compound  space group  case  theory  result
Be1 Cd4 Te5  I4̄, No. 82  light: lamp, lifetime: 1, gap: G0W0, bands: semilocal  a photovoltaic cell's simulation (drift-diffusion, with G0W0's gap and AMSET on r²SCAN's bands)  η_cell under lamp irradiation 21.4 %; open-circuit voltage under lamp illumination 1.05 V; I_sc per watt of incident lamp light 249 mA/W; fill factor (FF) under the lamp 81 %
BeZnSi2P4  I-4  -  a photovoltaic cell's simulation (drift-diffusion, with HSE06's gap and AMSET on r²SCAN's bands)  η_cell under lamp irradiation 8.7 %; fill factor (FF) under the lamp 76 %; I_sc per watt of incident lamp light 140 mA/W; open-circuit voltage under lamp illumination 0.82 V